Task: estimate the DD-RSH-CAM result for Ge₃TiO₈ [Pmmm] (lattice parameters set to Ge₃SiO₈ values).
Answer: calculated smallest direct gap 4.926 eV